DFT results

At the r2SCAN+rVV10 level, an inhibitor layer of diethyl disulfide (bound by Et2S2 → 2 C2H5S*) on bare TiN(100) (1.78 nm² cell) (remark: this method missed its lab check on layers' densities and losses; its electronic state is in doubt) shows an areal density at saturation (limit: no sites left, or further molecules bound more than 1.3 eV less strongly than the first) of 2.8 molecules per nm².
According to r2SCAN+rVV10, an inhibitor layer of acetic acid (bound by AcOH + OH* → C2H3O2* + H2O) on amorphous SiO2 with 4.1 OH/nm² (1.45 nm² supercell) (remark: this method missed its lab check on layers' densities and losses; one patch of a glass that a learned potential made; the slab has a lower form) has an areal density at saturation (limit: no sites left, or further molecules bound more than 0.5 eV less strongly than the first) of 3.4 molecules per nm².
At the optB88-vdW//r2SCAN+rVV10 level, an inhibitor layer of aniline (bound by aniline + OH* → C6H6N* + H2O) on amorphous Al2O3 with 7.2 OH/nm² (1.11 nm² supercell) (remark: r2SCAN+rVV10 missed its lab check on layers' densities and losses; one patch of a glass that a learned potential made; the full layer is unfavourable at 200 °C and 100 Pa; the slab has a lower form) shows an areal density at saturation (limit: no sites left, or further molecules bound more than 0.6 eV less strongly than the first) of 4.5 molecules per nm².
According to optB88-vdW//r2SCAN+rVV10, an inhibitor layer of hexamethyldisilazane (bound by SiMe3(NHSiMe3) + H* → SiC3H9* + SiC3H11N) on amorphous HfO2 with 6.7 OH per nm² (1.19 nm² cell) (remark: r2SCAN+rVV10 missed its lab check on layers' densities and losses; one patch of a glass that a learned potential made; this layer may not form) has an areal density at saturation (limit: no sites left, or further molecules bound more than 0.5 eV less strongly than the first) of 3.3 molecules per nm².
According to RPBE//r2SCAN+rVV10, an inhibitor layer of hexanethiol (bound by HexSH → C6H13S* + ½ H2) on bare Ru(0001) surface (1.57 nm² supercell) (remark: r2SCAN+rVV10 missed its lab check on layers' densities and losses) has an areal density at saturation (limit: no sites left, or further molecules bound more than 2.0 eV less strongly than the first) of 5.7 molecules per nm².
At the RPBE//r2SCAN+rVV10 level, an inhibitor layer of tris(dimethylamino)(methyl)silane (bound by SiMe(NMe2)3 → SiC5H15N2* + C2H6N*) on bare W(110) surface (1.48 nm² supercell) (remark: r2SCAN+rVV10 missed its lab check on layers' densities and losses) shows an areal density at saturation (limit: no sites left, or further molecules bound more than 1.7 eV less strongly than the first) of 0.7 molecules per nm².
At the rev-vdW-DF2//r2SCAN+rVV10 level, an inhibitor layer of (dimethylamino)trimethylsilane (bound by SiMe3(NMe2) → SiC5H14N* + ½ H2) on bare Cu(111) (1.48 nm² cell) (remark: r2SCAN+rVV10 missed its lab check on layers' densities and losses; the full layer is unfavourable at 200 °C and 100 Pa; the full layer's count is a toss-up; this layer may not form) shows an areal density at saturation (limit: no sites left, or further molecules bound more than 0.5 eV less strongly than the first) of 2.7 molecules per nm².
According to rev-vdW-DF2//r2SCAN+rVV10, an inhibitor layer of methanethiol (bound by MeSH → CH3S* + ½ H2) on bare Mo(110) surface (1.54 nm² supercell) (remark: r2SCAN+rVV10 missed its lab check on layers' densities and losses; its electronic state is in doubt) has an areal density at saturation (limit: no sites left, or further molecules bound more than 2.0 eV less strongly than the first) of 7.8 molecules per nm².
At the HSE06-D3(BJ)//r2SCAN+rVV10 level, an inhibitor layer of 2,2,6,6-tetramethyl-3,5-heptanedione (enol) (bound by Hthd + NH2* → C11H19O2* + NH3) on amorphous Si3N4 film surface with NH2 and NH site densities of 4.3 and 4.3 nm⁻², respectively (1.16 nm² supercell) (remark: r2SCAN+rVV10 missed its lab check on layers' densities and losses; one patch of a glass that a learned potential made; the slab has a lower form; this layer may not form) shows an areal density at saturation (limit: no sites left, or further molecules bound more than 0.6 eV less strongly than the first) of 1.7 molecules per nm².